We ran r²SCAN+rVV10 on the reaction B(C2H5)2* → BC2H5* + H* + C2H4(g) (β-hydride elimination; the group's β H atom goes to a surface Si atom that is two bonds from its site) at the two atoms of one dimer (Si-B(C2H5)2 and Si-H) on Si(001) 2×1 surface without co-adsorbates (2.36 nm² cell) (remark: the saddle covers only part of the step) and found that its zero-point correction to the activation barrier is -0.20 eV. We ran rev-vdW-DF2 with HSE06 band edges on B on O's site in Cu2O [Pn-3m] (with the pure elements as reservoirs) (remark: not checked against measurements) and found that its formation energy with the Fermi level at midgap is 2.95 eV and its stable charge state q at midgap EF is 0.00 e. When the reaction O-H* + O-AlEt2* → (O)2AlEt* + C2H6 (later ligand exchange; following O-H* + AlEt3 → O-AlEt2* + C2H6; the grafted Al is bonded to one O and one OH of the surface) on amorphous SiO₂ with 4.1 OH/nm² (1.45 nm² cell) is calculated with transition-state theory on ωB97M-V//r²SCAN+rVV10 with a CCSD(T) cluster correction (remark: r2SCAN+rVV10 missed its lab check on barriers; a higher saddle may lie on the way; one patch of a glass that a learned potential made), the log10[k(100 °C)/s⁻¹] is 4.6, the log10[k(200 °C)/s⁻¹] is 6.2, the log10[k(300 °C)/s⁻¹] is 7.2 and the log10[k(400 °C)/s⁻¹] is 8.0. We ran HSE on C_O in monoclinic Ga₂O₃ (charge +1, spin 1/2, on the O site with 3 Ga at a mean 1.87 Å, about Cs symmetry, nucleus: Ga with 5 O at 1.91 to 2.10 Å and 1 C at 2.27 Å, 2.27 Å from the atom with the most spin) (remark: this charge is never the stable one) and found that its site spin magnetisation (Voronoi-cell integration) is 0.075 electrons, its s-projected spin magnetization within the atom's PAW sphere is 0.013 electrons, its Np↑ − Np↓ in the atom's PAW sphere is 0.033 electrons and its d-orbital spin population in the atom's PAW sphere is 0.023 electrons. We ran r²SCAN+rVV10 on the (100) surface of tetragonal (P42/nmc) HfO2 (indexed on the primitive cell, with water at a chemical potential of -1.0 eV from a free molecule's energy at 0 K, lowest termination found) (remark: not checked against measurements) and found that its water coverage is 8.2 H2O per nm². We ran HSE on P_Al in AlN (charge +1, spin 1/2, about Cs symmetry, nucleus: Al with 4 N at 1.86 to 1.93 Å, 3.15 Å from the atom with the most spin, mean of 2 alike) (remark: this charge is never the stable one; the isotropic part lacks core polarization) and found that its ²⁷Al principal hyperfine constant Aii (smallest in magnitude) is 23.2 MHz, its principal ²⁷Al hyperfine coupling of second-largest magnitude is 23.6 MHz and its largest-magnitude principal value of the ²⁷Al hyperfine tensor is 29.2 MHz. We ran r²SCAN+rVV10 on HCOOH on the Co(0001) surface covered by one monolayer of H occupying fcc threefold hollows (coverage 1.19 per nm², intact) (remark: not checked against measurements; at best metastable, as a reacted form is lower in r2SCAN+rVV10) and found that its electronic adsorption energy ΔE_ads, exothermic negative is -0.28 eV. We ran RPBE//r²SCAN+rVV10 on the reaction SiMe3(NHSiMe3) → SiMe3* + NHSiMe3* (SiMe3(NHSiMe3) = hexamethyldisilazane) on clean Cu(111) (0.88 nm² cell) (remark: not checked against measurements) and found that its reaction energy before product desorption, relative to the separated reactants is 1.84 eV. When W_Si in 3C-SiC (charge +2, no free-carrier scattering, 1e20 defects/cm³) is calculated with PBEsol (partly with r²SCAN force constants) + T-matrix and Boltzmann transport (remark: the same calculation in r2SCAN missed its lab check on dopants that give free carriers; from a small supercell, whose images affect the defect strongly), the LTC at 300 K with the defect modelled solely by its mass difference ΔM is 165 W/(m K). When solute In atoms in NiAl [Pm3̄m, No. 221] (rich limits set by the pure elements or spontaneous vacancies, ignoring other compounds) is calculated with RPBE on r²SCAN geometries (remark: the same calculation in r2SCAN missed its lab check; this route is in doubt), the equilibrium activation energy for diffusion by the Ni vacancy mechanism, relative to its most stable site (Ni-rich limit) is 5.87 eV, the equilibrium activation energy Q for diffusion via Al vacancies in the Ni-rich limit, measured from its lowest-energy site is 2.35 eV, the equilibrium activation energy Q for diffusion via Ni vacancies in the Al-rich limit, measured from its lowest-energy site is 2.75 eV and the equilibrium activation energy for diffusion by the Al vacancy mechanism, relative to its most stable site (Al-rich limit) is 3.39 eV. We ran LC-ωPBE-D3(BJ)/SMD//B3LYP-D4 on HF + SiHF(GeH₃)₂ → SiHF₂(GeH₃) + GeH₄ (in water) (undissociated molecules at 1 mol/L in pure water, no explicit solvent) (remark: checked against only a few measurements; the continuum hydrates HF too weakly) and found that its free energy of reaction ΔGr (T = 25 °C) is -114.4 kJ mol⁻¹. When F_O in amorphous In-Ga oxide (In:Ga = 1:5) (at an O site originally bonded to Ga at 1.87 Å, Ga at 1.91 Å, Ga at 1.92 Å) is calculated with DD-PBE0 (remark: a learned potential made the glass; not checked against measurements; one site in one model; includes a lasting rearrangement of the glass), the transition level (+1/−1) below Ec is -0.24 eV. When a Ga atom (bonded to 4 O at 1.81 to 1.87 Å) in In-Ga-Zn oxide (amorphous, 3:1:1 metal atomic ratio) (defect-free, quenched sample 2) is calculated with LAK on r²SCAN geometries (remark: such values missed their lab check; a learned potential made the glass), the gallium-71 quadrupolar coupling C_Q is -20.7 MHz. We ran r²SCAN on an O atom (bonded to 4 In; 2.51 Å from the defect) at interstitial H (charge +1; as a hydroxyl; nearest metals In at 2.6 Å, In at 2.7 Å, In at 2.8 Å, In at 2.9 Å and In at 3.0 Å) in a-In-Ga-O (cation ratio In:Ga = 3:1) (remark: such values missed their lab check; a learned potential made the glass; includes a lasting rearrangement of the glass) and found that its NQCC C_Q for ¹⁷O is 2.44 MHz and its η (EFG) is 0.65. We ran HSE on interstitial O in bixbyite In2O3 [Ia-3] (charge +1, spin 1/2, about C1 symmetry, nucleus: O with 1 O at 1.32 Å and 2 In at 2.20 to 2.27 Å, 1.32 Å from the atom with the most spin) and found that its smallest-magnitude principal value of the ¹⁷O hyperfine tensor is 33.6 MHz, its ¹⁷O HFC principal value Aii (second largest in magnitude) is 37.5 MHz, its ¹⁷O A-tensor eigenvalue of largest magnitude is -177 MHz and its A_iso^core(¹⁷O) is 57.2 MHz. When LiHg3 [P63/mmc] (r2SCAN structure) is calculated with r²SCAN + Boltzmann transport with a constant relaxation time (remark: this method missed its lab check on Hall coefficients for a constant mean free path), the weak-field ordinary Hall coefficient at 295 K with the magnetic field along the a axis is -1.37 ×10⁻¹⁰ m³/C, the weak-field ordinary Hall constant at 295 K for a c-axis field (positive if hole-like) is -2.05 ×10⁻¹⁰ m³/C and the ordinary Hall coefficient R0 in the weak-field limit at 295 K, averaged over directions (negative for electron-like carriers) is -1.60 ×10⁻¹⁰ m³/C. When a Zn atom (bonded to 5 O; 3.49 Å from the defect) at interstitial H (charge -1; as H on metal; nearest metals In at 1.8 Å, Ga at 2.6 Å, Zn at 2.7 Å, Zn at 2.7 Å and In at 2.7 Å) in In-Ga-Zn oxide (amorphous, 2:1:1 metal atomic ratio) is calculated with r²SCAN (remark: such values missed their lab check; a learned potential made the glass; usually not the lowest form at this charge; includes a lasting rearrangement of the glass), the QCC C_Q for Zn-67 is 21.7 MHz and the η (EFG) is 0.86. We ran r²SCAN+rVV10 on one triplet O2 molecule in Si₄O₅N₂ with an amorphous structure (at one cell's lowest site, centred 2.69 Å from the nearest atom of the undisturbed glass, closest contact O to O 2.77 Å, at rest) (remark: a learned potential made the glass; the search can miss sites where the gas takes an electron or reacts) and found that its net molecular charge (Bader) is -0.02 e, its retained fraction of the free molecule's spin moment, m/m_free is 0.99, its separation of the bonded atoms in the molecule is 1.224 Å, its greatest distance moved by any atom of the glass is 0.08 Å and its deformation energy of the glass is 0.02 eV. We ran r²SCAN on an O atom (bonded to 4 Ga; to 3 Ga without the defect; 2.60 Å from the defect) at interstitial H (charge -1; as H on metal; nearest metals Zn at 1.7 Å, Ga at 1.9 Å, Ga at 2.5 Å, Ga at 2.8 Å and Zn at 3.1 Å) in In-Ga-Zn oxide (amorphous, 1:2:1 metal atomic ratio) (remark: not checked against measurements; a learned potential made the glass; usually not the lowest form at this charge; includes a lasting rearrangement of the glass; without the cell's charged background, about 0.2 eV higher per unit of positive charge; with the core hole its sign may differ) and found that its initial-state chemical shift of the O 1s binding energy from its mean in the defect-free film is 0.18 eV and its initial-state oxygen 1s core-electron binding energy minus that of the same atom without the defect is -0.15 eV. When the reaction SiCl* → Cl* + Si* on Si-terminated HfSi(210) (axes b < c < a) is calculated with rev-vdW-DF2 (remark: this method missed its lab check), the activation energy (Ea) relative to the adsorbed reactant state is 0.15 eV. When a F_O-V_Sn pair in rutile SnO₂ [P4₂/mnm, No. 136] (charge -2, spin 1/2, about C1 symmetry, nucleus: Sn with 6 O at 2.06 to 2.08 Å, 3.57 Å from the atom with the most spin) is calculated with DD-PBE0 on HSE06 geometries (remark: the isotropic part lacks core polarization), the ¹¹⁹Sn isotropic hyperfine parameter is 23.7 MHz and the axial hyperfine parameter b(¹¹⁹Sn) in A∥ = a + 2b is -0.85 MHz. We ran ωB97X-D3(BJ) on the product complex of the gas-phase ligand exchange Al(N(CH3)2)3 + Al(CH3)3 → Al(N(CH3)2)2(CH3) + Al(N(CH3)2)(CH3)2 (singlet) and found that its Al–N separation for the bond created by the reaction is 1.96 Å and its Al–N Mayer BO (bond made in the reaction) is 0.61. When the RhCl(CO)₂(a) + H(a) → Rh(CO)₂(a) + HCl(a) step at the silicon-terminated (011) plane of the MnP-type phase of RhSi (indexed with b < a < c) is calculated with harmonic transition-state theory on optB88-vdW//rev-vdW-DF2 (remark: the same calculation in rev-vdW-DF2 missed its lab check on barriers), the 200 °C forward rate constant per site at unit coverages, log10(k/s⁻¹) is 0.7, the 300 °C forward rate constant per site at unit coverages, log10(k/s⁻¹) is 3.2, the 400 °C forward rate constant per site at unit coverages, log10(k/s⁻¹) is 5.0 and the log10(k_rev/s⁻¹) at 300 °C, per site at unit coverages is 6.8. We ran LAK on r²SCAN geometries on an In atom (with a share of the trapped electrons; neighbours O at 2.10, 2.13, 2.16 and 2.35 Å; nearest metal In at 2.83 Å; 3.87 Å from the defect) at interstitial H (charge -1; as a hydroxyl; nearest metals Ga at 2.4 Å, In at 2.8 Å, In at 3.0 Å, In at 3.1 Å and In at 3.1 Å) in In-Ga-Zn oxide (amorphous, 10:1:1 metal atomic ratio) (remark: such values missed their lab check, which had only other elements; a learned potential made the glass; metals trap two of the electrons, and in HSE06 such forms are almost never as stable as charge +1; includes a lasting rearrangement of the glass) and found that its C_Q (e²qQ/h) of ¹¹⁵In is 162 MHz and its η (EFG) is 0.77. When a freestanding (100)-oriented ZrO₂ thin film 8 cation layers thick, cut from the ferroelectric orthorhombic Pca2_1 phase (polar axis c, with 2 × (O replaced by 2 F) on each face per 26 Å² cell) is calculated with r²SCAN+rVV10 (remark: not checked against measurements), the bond length averaged over cation layer 1 as counted from each of the two surfaces is 2.094 Å, the bond length averaged over cation layer 2 as counted from each of the two surfaces is 2.151 Å, the bond length averaged over cation layer 3 as counted from each of the two surfaces is 2.148 Å and the bond length averaged over cation layer 4 as counted from each of the two surfaces is 2.148 Å. When the aqueous cleavage of the Si-O bond of Si(OSiH3)2(OH)-OSiH3 (a cluster model of SiO2) by water (helped by acetic acid) (3 further explicit waters, etchant at 1 mol/L, an alternative to the lowest path found, associative path) is calculated with ωB97M-V/C-PCM//B3LYP-D4 (remark: this method missed its lab check), the activation free energy at 25 °C (largest rise from the reactants or any earlier minimum) is 93.6 kJ mol⁻¹. When the gas-phase oxidative addition RuCl2(CO)2 + NH3 → RuH(NH2)Cl2(CO)2 is calculated with transition-state theory with Eckart tunneling on CCSD(T)//ωB97X-D3(BJ) (remark: the same calculation in ωB97M-V missed its lab check on rates; may be far slower at low pressure; the pair may be trapped as a complex; its basis overbinds saddles with such heavy atoms, so the barrier is probably too low), the log10 k at 100 °C (high-pressure limit, k in cm³ molecule⁻¹ s⁻¹) is -22.7, the log10 k at 200 °C (high-pressure limit, k in cm³ molecule⁻¹ s⁻¹) is -20.8, the log10 k at 300 °C (high-pressure limit, k in cm³ molecule⁻¹ s⁻¹) is -19.5 and the log10 k at 400 °C (high-pressure limit, k in cm³ molecule⁻¹ s⁻¹) is -18.5. When an O atom (bonded to 3 In at 2.03 to 2.19 Å) in InGaZnO₄ (amorphous, low density, 5.53 g/cm³) (defect-free, quenched sample 4) is calculated with r²SCAN (remark: such values missed their lab check; a learned potential made the glass), the NQCC C_Q for ¹⁷O is -2.83 MHz and the η (EFG) is 0.46. When Al₀.₆₇Sc₀.₃₃N in the flat-layer P6_3/mmc-type hexagonal structure (planarity imposed), cation sites 12.5% occupied by Si and 4.17% vacant for charge neutrality (stress-free, one quasi-random Al24Sc16Si6N48 cell) is calculated with HSE06 on r²SCAN+rVV10 geometries (remark: this method missed its lab check), the calculated bandgap energy (counting any defect levels) is 2.97 eV. When an ordered monolayer of the thiol C6H5F9S (R-SH → RS* + ½ H2, R = 1H,1H,2H,2H-perfluorohexyl) on bare Ag(111) (2.78 molecules per nm², 1 per cell) is calculated with optB88-vdW on rev-vdW-DF2 geometries (remark: not checked against measurements; noisy by about 0.05 eV), the work function of the unfunctionalized surface is 4.79 eV. When an isolated pair of neutral V and Zr atoms (lowest electronic state found) is calculated with scalar-relativistic r²SCAN, the HOMO eigenvalue at an interatomic distance of 0.6 Å is -3.10 eV, the HOMO eigenvalue at an interatomic distance of 0.7 Å is -2.96 eV, the HOMO eigenvalue at an interatomic distance of 0.8 Å is -3.00 eV, the HOMO eigenvalue at an interatomic distance of 0.9 Å is -4.68 eV, the HOMO eigenvalue at an interatomic distance of 1 Å is -4.74 eV and the HOMO eigenvalue at an interatomic distance of 1.1 Å is -4.33 eV. When gaseous Ta(OH)3⁻ (anion of: trihydroxotantalum) is calculated with ωB97M-V//ωB97X-D3(BJ) (remark: the ion is at best metastable), the ground-state 2S + 1 value is 2.